Simulation summary

Task: estimate the PBEsol result for ordered K0.5Li0.5BiO3 (R32, No. 155).
Answer: calculated band-gap energy 0.25 eV

Q: What does MEAM (force field) give for PdNi (P-3m1, No. 164) (remark: without LO-TO splitting)?
A: The maximum zone-center phonon frequency (no LO-TO splitting) is 258 cm-1.

Q: What does SevenNet-0 (machine-learned potential) give for ordered Mg0.5Zn0.5SiO3 (R3, No. 146)?
A: The v_t (polycrystal) is 4.478 km/s and the Debye characteristic temperature from elastic data is 709.9 K.

Task: estimate the r²SCAN result for Bi substituting for Te in wurtzite BeTe (P63mc) (1 in 18).
Answer: energy of substitution 2.54 eV